* SnPb3O4 (I4mm): SevenNet-l3i5 (machine-learned potential) (remark: doubtful: it includes the strain energy of another functional's geometry) total-energy difference E − E(ordered P4mm) -18.68 meV atom⁻¹
* ZrHfN2 (P4/mmm), ordered P4/mmm structure with 67% unlike-atom pairs: PET-OMat-S (machine-learned potential) total-energy difference E − E(ordered P4mm) 5.274 meV atom⁻¹